First-principles data

According to r2SCAN on r2SCAN+rVV10 geometries, a surface Ru atom (bonded to 9 Ru, and to O of the adsorbate; level with the adsorbate-free surface's top heavy atom; one of 5 alike) beside reacted MeSO3H (split into CH3O2S (on Ru) and OH (on Ru)) on bare (0001)-oriented ruthenium surface (areal coverage of 0.99 per square nanometer) (remark: other products may be lower) has a net Bader charge of the ruthenium atom in the ground state of 0.13 e, a Ru Bader charge (core-hole state, incl. hole charge) of -0.16 e and an initial-state Ru 3d5/2 CLS range over like atoms (max − min) of 0.08 eV.